Computed values

Q: What does DFT (LDA) give for a Co dopant on a Si site (CoSi) in orthorhombic beryllium silicon nitride (substitution level 1/8)?
A: The net magnetic moment of the simulation cell (spin only) is 0.997 μB and the largest local magnetic moment (spin contribution) is 0.691 μB.

Task: estimate the r²SCAN+D3(BJ) result for an As dopant on a Se site (AsSe) (site 1 of 3) in Cs₂GeSe₃ (No. 12) (substitution level 1/18).
Answer: net magnetic moment of the simulation cell (spin only) 1 μB and largest local magnetic moment (spin contribution) 0.418 μB

Q: What does DFT-PBEsol give for a Si dopant on an As site (SiAs) in zinc-blende indium arsenide (substitution level 1/16) (remark: doubtful)?
A: The net magnetic moment of the simulation cell (spin only) is 0.393 μB and the largest local magnetic moment (spin contribution) is 0.025 μB.

Q: What does DFT-PBEsol give for a Bi dopant on a S site (BiS) (5-fold site) in barium trisulfide (No. 41) (substitution level 1/24)?
A: The net magnetic moment of the simulation cell (spin only) is 0.928 μB and the largest local magnetic moment (spin contribution) is 0.170 μB.

Q: What does TASK give for a neutral Br-on-S antisite in Cs2NbSBr5 (I4mm) (36-atom cell)?
A: The net magnetic moment of the simulation cell (spin only) is 1 μB and the largest local magnetic moment (spin contribution) is 0.863 μB.

Q: What does r²SCAN+D3(BJ) give for a neutral H interstitial (Hᵢ) in lithium peroxide (No. 136) (32-atom supercell) (remark: doubtful)?
A: The net magnetic moment of the simulation cell (spin only) is 1 μB.

Q: What does DFT-r2SCAN give for a neutral Mg vacancy (VMg) in MgY₂O₄ (No. 74) (28-atom supercell)?
A: The net magnetic moment of the simulation cell (spin only) is 2 μB and the largest local magnetic moment (spin contribution) is 0.463 μB.

Q: What does HSE06+D3(BJ) give for a P dopant on a Se site (PSe) (site 5 of 5) in ordered GaTe₀.₃₇₅Se₀.₆₂₅ (No. 156) (P doping level: 6.67%) (remark: doubtful)?
A: The net magnetic moment of the simulation cell (spin only) is 0.500 μB and the largest local magnetic moment (spin contribution) is 0.121 μB.

Task: estimate the DFT-PBEsol result for a S dopant on a Br site (SBr) (next to 1 Ca and 2 Pb) in a sheet of Ca₂PbBr₆ (substitution level 1/18).
Answer: net magnetic moment of the simulation cell (spin only) 1 μB and largest local magnetic moment (spin contribution) 0.323 μB

Task: estimate the DFT-PBEsol result for a P dopant on a S site (PS) (site 4 of 4) in W₃MoS₄Se₂Te₂ (No. 156) (substitution level 1/16) (remark: doubtful).
Answer: net magnetic moment of the simulation cell (spin only) 0.000 μB and largest local magnetic moment (spin contribution) 0.000 μB

Q: What does DFT-PBEsol give for a Ta dopant on a Ca site (TaCa) in dicalcium aluminate (No. 46) (substitution level 1/8)?
A: The net magnetic moment of the simulation cell (spin only) is 1 μB and the largest local magnetic moment (spin contribution) is 0.376 μB.

Task: estimate the DFT-r2SCAN result for a Re dopant on a Lu site (Re_Lu) in lutetium orthovanadate (No. 15) (substitution level 1/4).
Answer: net magnetic moment of the simulation cell (spin only) 4 μB